harmonic transition-state theory on RPBE//rev-vdW-DF2 gives the step Al(C2H5)* + H* ⟶ C2H6* + Al* on the mixed Al/Ru-terminated RuAl(110) slab a 200 °C forward rate constant per site at unit coverages, log10(k/s⁻¹) of -7.4, a 300 °C forward rate constant per site at unit coverages, log10(k/s⁻¹) of -3.8, a 400 °C forward rate constant per site at unit coverages, log10(k/s⁻¹) of -1.3 and a common logarithm of the rate constant of the back reaction in s⁻¹ per site, at 300 °C and unit coverages of 1.8.
r2SCAN ΔSCF on r2SCAN+rVV10 geometries gives a Hf atom (in C12H33HfN4; bonded to 4 N, and to O of the surface) of reacted Hf(NEtMe)4 (turned into C12H33HfN4 (with H from the slab, on O)) on OH-terminated bixbyite In2O3(111) with a bridging OH density of 3.4 nm⁻² (adsorbed at an areal density of 0.56/nm²) (remark: its lab check passed, but had no case like this; its calibration, in a metal, may not carry over; other products may be lower; less sure for a transition metal in a compound) a Hf 4f7/2 BE (vs. E_vac of the adsorbate-free surface, one-point calibration to experiment) of 20.38 eV.
harmonic transition-state theory on r2SCAN+rVV10//rev-vdW-DF2 predicts that the splitting of surface-bound ScCl3 into surface-bound ScCl2 and Cl on the Al/Sc-terminated (111) face of Al3Sc already carrying 5.2 C2H5 adsorbates per square nanometer (surface cell area 1.16 nm²) (remark: the same calculation in rev-vdW-DF2 missed its lab check on clean surfaces' barriers; the saddle has no imaginary mode on a rigid slab; the layer rearranges into a higher form than its reference, and a lower one may exist; getting through the layer probably has a higher barrier; may be too fast, as any rise to the separated fragments isn't counted) has a log10 k_f(200 °C) in s⁻¹ of 5.6, a log10 k_f(300 °C) in s⁻¹ of 6.6, a log10 k_f(400 °C) in s⁻¹ of 7.3 and a common logarithm of the reaction probability per surface collision from the gas phase at 300 °C, layer blocking not included of 0.0.
r²SCAN predicts that an O atom (bonded to 4 In; 3.73 Å from the defect) at interstitial H (charge -1; as a hydroxyl; nearest metals Zn at 2.6 Å, Zn at 2.6 Å, In at 2.7 Å, In at 2.7 Å and Zn at 3.0 Å) in amorphous indium zinc oxide with an atomic In:Zn ratio of 1:1 (remark: such values missed their lab check; a learned potential made the glass; it may ionize in a larger cell; metals trap two of the electrons, and in HSE06 such forms are almost never as stable as charge +1; includes a lasting rearrangement of the glass) has a ¹⁷O QCC (C_Q) of 1.15 MHz and an asymmetry parameter of the nuclear quadrupole interaction of 0.67.
RPBE//rev-vdW-DF2 predicts that Si3H8* dissociation into SiH3SiH2SiH2* and H* on the Si-terminated (112) surface of tetragonal MoSi2 with 8.1 preadsorbed Cl atoms per nm² (surface cell area 1.24 nm²) (remark: the layer has a lower arrangement that the search missed; the surface itself rearranges; the layer rearranges into a higher form than its reference, and a lower one may exist; may include a further rebuilding of the surface) has an apparent activation energy relative to the gas-phase reactant of 2.55 eV.
r2SCAN on HSE06 geometries predicts that iron incorporated on the hafnium sublattice (Fe_Hf) in hafnium silicate (HfSiO4) (I41/amd) (charge -1, spin 5/2, about D2d symmetry, nucleus: O with 1 Si at 1.63 Å and 2 Hf at 2.12 to 2.27 Å, 4.49 Å from the atom with the most spin, mean of 4 alike) has a C_Q(¹⁷O) of -2.73 MHz and a Voronoi spin population of the atom of 0.006 electrons.
ωB97X-D3(BJ) (ωB97X-V for some structures) gives RuCl4 + HCOOH → Ru(HCOO)Cl3 + HCl (gas-phase protonolysis) (remark: a ground state's spin is unsure) an entropy of reaction at 298 K and 1 bar of -13.8 J/(mol K) and a zero-point energy correction to the reaction enthalpy of -9.7 kJ/mol.
LDA on r2SCAN+rVV10 geometries predicts that a free-standing (100) slab of tetragonal (P42/nmc) Hf0.5Zr0.5O2 with 8 cation layers (Miller indices referred to a 3.6 × 3.6 × 5.2 Å cell, alternating Hf and Zr planes, 1 NH3 adsorbed per 37 Å² cell on each surface) (remark: not checked against measurements; the bare film is only metastable; it may have no barrier to the lower form; only metastable) has a [E(slab + n NH3) − E(bare slab) − n E(NH3)]/n of -2.009 eV.
scalar-relativistic r2SCAN gives the isolated neutral Os–Tl diatomic system (lowest electronic state identified) a ΔE from the lowest to the next-lowest electronic configuration found at R = 1.5 Å of 0.21 eV, a ΔE from the lowest to the next-lowest electronic configuration found at R = 1.6 Å of 0.37 eV, a ΔE from the lowest to the next-lowest electronic configuration found at R = 1.8 Å of 0.01 eV, a ΔE from the lowest to the next-lowest electronic configuration found at R = 2.2 Å of 0.39 eV and a ΔE from the lowest to the next-lowest electronic configuration found at R = 2.4 Å of 0.39 eV.
HSE06 ΔSCF on r2SCAN+rVV10 geometries predicts that a surface O atom (bonded to W of the adsorbate; accepting an H bond from O; 2.6 Å above the adsorbate-free surface's top heavy atom) beside reacted WF6 (split into F5OW (with O from the slab, with no bond to the surface) and F (on Mg)) on hydroxylated MgO(111) surface with 13.1 bridging OH groups per nm² (adsorbed at an areal density of 1.09/nm²) (remark: its lab check passed, but had no case like this; other products may be lower) has an O 1s BE (vs. E_vac of the adsorbate-free surface, one-point calibration to experiment) of 534.27 eV and a ΔBE(O 1s) vs. the substrate peak of 2.19 eV.
r2SCAN on HSE06 geometries gives the lutetium-lutetium pair (Lu_Hf–Lu_Hf) in monoclinic hafnium oxide (charge -1, spin 1/2, about C1 symmetry, nucleus: Lu with 7 O at 2.15 to 2.32 Å, part of the defect, 2.3 Å from the atom with the most spin) (remark: this charge is never the stable one) a Voronoi spin population of the atom of 0.007 electrons.
HSE06 band edges on the r2SCAN+rVV10 line-up gives a shorted capacitor of wurtzite Zn0.67Mg0.33O (0001) between Rh-ended RhAl(001) electrodes (8 cation planes thick, ordered alloy with zigzag chains of the rarer cation, CsCl-type RhAl strained to fit the film, abrupt single-domain model) (remark: this method missed its lab check; the electrode is strained by up to 5.8%) an n-type SBH (polarization away from the interface) of 0.70 eV, an electron Schottky barrier height with polarization pointing toward the interface of 0.92 eV, a φ_Bp at the interface where P points from the electrode into the film of 2.76 eV and a p-type Schottky barrier with polarisation pointing towards the interface of 2.53 eV.
PBEsol at r2SCAN's lattice predicts that the oxygen-magnesium pair (O_i–Mg_Si) in 4H-silicon carbide (P63mc) (4H polytype, charge state +1, point group Cs) has a length of the defect's O-C bond of 1.325 Å.
transition-state theory on rev-vdW-DF2//r2SCAN+rVV10 gives the reaction O-SiHMe(OEt)* + O3 → O-SiH(OEt)(OOOMe)* (oxidant's insertion; following O-H* + SiHMe(OEt)2 → O-SiHMe(OEt)* + EtOH; the grafted Si is bonded to one O of the surface) on α-cristobalite SiO2(101) with 4.9 single silanols per nm² (1.63 nm² cell) (remark: not checked against measurements; a lower path may exist; one determinant describes ozone poorly) a log10 of the rate in s⁻¹ per unoccupied site for gas-phase reactant at 1 Torr crossing the barrier at 100 °C of -6.9, a log10 of the rate in s⁻¹ per unoccupied site for gas-phase reactant at 1 Torr crossing the barrier at 200 °C of -5.0, a log10 of the rate in s⁻¹ per unoccupied site for gas-phase reactant at 1 Torr crossing the barrier at 300 °C of -3.8, a log10 of the rate in s⁻¹ per unoccupied site for gas-phase reactant at 1 Torr crossing the barrier at 400 °C of -2.9, a log10 k_ads→TS (k in s⁻¹) at 100 °C of 0.6 and a log10 k_ads→TS (k in s⁻¹) at 200 °C of 2.9.
rev-vdW-DF2 gives the transition state for C diffusion into Ni/Si-terminated NiSi(010) (cell axes b < a < c, 1.7 C per nm², linking the favoured site ≤ 2.15 Å deep and the favoured site 2.15–4.3 Å deep) (remark: the saddle leads to a state with a displaced host atom) a z(C) − z(top atoms of clean surface) of -2.26 Å, a C–Si nearest-neighbour distance of 1.87 Å, a C–Ni nearest-neighbour distance of 1.94 Å and a C Bader charge of -1.73 e.
optB88-vdW//rev-vdW-DF2 gives Rh(acac)3 adsorbed on O-precovered Rh(211) (5.6 O/nm²) (1.78 nm² cell, acac: acetylacetonate) (remark: the same calculation in rev-vdW-DF2 missed its lab check on clean surfaces) a surface binding energy of the adsorbate, E_b (negative if bound) of -1.83 eV and a shift in adsorption energy vs. the clean surface (positive if weaker) of 1.15 eV.
LC-ωPBE-D3(BJ)/SMD//B3LYP-D4 predicts that the aqueous reaction H2O + [Si(O)(OSiH3)3]⁻ → SiH3(OH) + [Si(O)(OH)(OSiH3)2]⁻ (undissociated molecules at 1 mol/L in pure water, no explicit solvent) (remark: checked against only a few measurements) has a free-energy change ΔG from reactants to products at 25 °C of 11.1 kJ/mol.
r2SCAN with half a core hole predicts that an O atom (neighbours Ga at 1.97 Å (which has 4 O), Ga at 1.99 Å (4 O), Zn at 2.11 Å (4 O), In at 2.30 Å (6 O); 2.21 Å from the defect) at an O vacancy (charge +2; the missing O was bonded to 1 In, 1 Ga and 1 Zn; nearest metals Ga at 2.1 Å, Zn at 2.1 Å, In at 2.3 Å, In at 3.7 Å and In at 3.8 Å) in a-InGaZnO (In:Ga:Zn = 2:1:1) (1 eV broadening, energies calibrated against the measured ZnO peak) (remark: not checked against measurements; a learned potential made the glass) has a maximum cross-section σ_max of the 1st of 3 O K-edge absorption peaks of 1.68 Mb, a maximum cross-section σ_max of O K-edge absorption peak 2 of 3 of 0.74 Mb and an O K-edge XANES intensity at the top of peak 3 of 3 (as a cross section) of 0.61 Mb.
r²SCAN predicts that germanium telluride (GeTe) (R3m) (polar rhombohedral, pulled along [10-11], all other stress components relaxed to zero) has a ΔV/V_0 at 1% tensile strain of 0.7 %, a ΔV/V_0 at 2.5% tensile strain of 1.6 %, a ΔV/V_0 at 5% tensile strain of 3.0 %, a ΔV/V_0 at 7.5% tensile strain of 4.3 %, a ΔV/V_0 at 10% tensile strain of 5.7 % and a ΔV/V_0 at 12.5% tensile strain of 7.6 %.
rev-vdW-DF2 predicts that the SiH2I2* → SiHI2* + H* step on Si-terminated t-WSi2(112) at a CH precoverage of 6.4 nm⁻² (surface cell area 1.24 nm²) (remark: this method missed its lab check on clean surfaces' barriers; the surface itself rearranges; the layer rearranges into a higher form than its reference, and a lower one may exist; any barrier to entering the layer is left out; the saddle is mainly another motion than the bond's breaking) has an apparent activation energy relative to the gas-phase reactant of 0.04 eV.
CCSD(T)//ωB97X-D3(BJ) predicts that Ta(CH3O)2(CH3)Cl2 + CH3OH → Ta(CH3O)3Cl2 + CH4 (gas-phase protonolysis) (remark: the same calculation in ωB97M-V missed its lab check on transition metals' reaction enthalpies) has a H(products) − H(reactants) at 298 K of -156.2 kJ/mol.
harmonic transition-state theory on r2SCAN+rVV10//rev-vdW-DF2 predicts that CH3CH2I(ads) → C2H5(ads) + I(ads) on Ru(0001) at a CH2CHCH2 precoverage of 2.9 nm⁻² (surface cell area 1.02 nm²) (remark: the same calculation in rev-vdW-DF2 missed its lab check on clean surfaces' barriers; the program warned about an electronic state) has a log10 k_f(200 °C) in s⁻¹ of 12.6, a log10 k_f(300 °C) in s⁻¹ of 12.7, a log10 k_f(400 °C) in s⁻¹ of 12.8 and a common logarithm of the rate constant of the back reaction in s⁻¹ per site, at 300 °C and unit coverages of -3.3.
G0W0@ωB97X-D3(BJ)//ωB97X-D3(BJ) gives gaseous NCO (name: the neutral radical of the isocyanato ligand) (remark: not checked against measurements) a binding energy of occupied level 7 counted down from the HOMO, degenerate levels counted once of 17.2 eV, a binding energy of occupied level 8 counted down from the HOMO, degenerate levels counted once of 17.8 eV, a binding energy of occupied level 9 counted down from the HOMO, degenerate levels counted once of 19.0 eV, a binding energy of occupied level 10 counted down from the HOMO, degenerate levels counted once of 19.4 eV, a binding energy of occupied level 11 counted down from the HOMO, degenerate levels counted once of 29.1 eV and a binding energy of occupied level 12 counted down from the HOMO, degenerate levels counted once of 30.1 eV.
RPBE//r2SCAN+rVV10 predicts that the reaction HF(g) → F(surface) + 1/2 H2(g) on initially clean GaAs(110) after adsorption of 22.2 F atoms per nm² (1.35 nm² surface cell) (remark: r2SCAN+rVV10 missed its lab check on metals; a rebuilt layer, which a real surface needn't reach) has a mean ΔE_rxn from zero up to this coverage of -0.22 eV.
ωB97M-V/SMD//B3LYP-D4 with no outer waters predicts that the aqueous conversion of [Sc(C2O4)2(H2O)3]⁻ (pentagonal bipyramidal, singlet, ligand bound by 4 carboxyl O) to [Sc(C2O4)2(H2O)2]⁻ (octahedral, singlet, ligand bound by 4 carboxyl O) (balanced by liquid water; ligand, in any protonation state: oxalate) (remark: not checked against measurements) has a standard Gibbs energy change at 25 °C of 2.9 kJ/mol.
ωB97M-V//ωB97X-D3(BJ) predicts that the gas-phase dissociation AsMe2(OSiMe3)⁺ → AsMe(OSiMe3)⁺ + CH3 (remark: not checked against measurements) has a 0 K dissociation energy of 1.82 eV.
HSE06-D3(BJ)//r2SCAN+rVV10 predicts that the etch step HF(g) → F (on 1 Si) + H (on 1 N), with the surface's N-Si parted (HF splitting its H-F bond, starting over Si and N) on clean β-Si3N4(10-10) surface (1.32 nm² surface cell) (remark: not checked against measurements) has an energy barrier from the adsorbed reactants to the transition state of 0.09 eV, an energy of the transition state with respect to the infinitely separated reactants of -0.54 eV and a reverse barrier height of 2.08 eV.
HSE06 on r2SCAN geometries gives a Ga atom (bonded to 4 O; 3.24 Å from the defect) at interstitial H (charge +1; as a hydroxyl; nearest metals Ga at 2.4 Å, Zn at 2.6 Å, Zn at 2.7 Å, In at 2.7 Å and Ga at 3.0 Å) in a-InGaZnO (In:Ga:Zn = 2:1:3) (remark: such values missed their lab check; a learned potential made the glass) a C_Q(⁷¹Ga) of -14.1 MHz.
optB86b-vdW predicts that the MoSSe/MoSSe bilayer (AbA BcB, bottom layer Se-Mo-S, top layer S-Mo-Se, both read upward) (under -4% biaxial strain, stacking listed bottom to top, anions in uppercase) (remark: not checked against measurements) has a valence band edge E_v relative to the vacuum above the top surface of -5.123 eV and an E_CBM − E_vac (top side) of -3.974 eV.
optB88-vdW on rev-vdW-DF2 geometries predicts that an ordered monolayer of the alcohol C10H5F17O (R-OH → RO* + H*, R = 1H,1H,2H,2H-perfluorodecyl, H* on a surface anion) on bare tetragonal SrTiO3(001), TiO2-ended (1.65 × 10¹⁴ molecules/cm², 1 per cell) (remark: not checked against measurements) has a monolayer formation energy per molecule from the uncoated substrate and the vapor (negative values favorable) of -2.95 eV.
r2SCAN with a full core hole gives an O atom (neighbours Zn at 1.97 Å (which has 4 O), Zn at 1.98 Å (5 O), Zn at 2.07 Å (4 O), In at 2.16 Å (5 O); 2.86 Å from the defect) at an O vacancy (charge +2; the missing O was bonded to 2 In and 2 Zn; nearest metals In at 1.8 Å, Zn at 2.2 Å, Zn at 2.5 Å, In at 2.9 Å and Zn at 3.2 Å) in amorphous In-Zn oxide (In:Zn = 1:5) (1 eV broadening, energy scale calibrated to ZnO's measured peak) (remark: such values missed their lab check; a learned potential made the glass) an O K-edge NEXAFS peak position (5th of 5) of 544.9 eV.
PBEsol gives fcc Cu Σ7 (321)[-111] symmetrical tilt boundary containing F (solute coverage of one atom per 0.96 nm²) (remark: only its sign in r2SCAN was checked against measurements) a change in ideal work of separation per segregant atom, Rice-Wang thermodynamic model, segregant remaining at its as-fractured site (negative if embrittling) of -1.76 eV.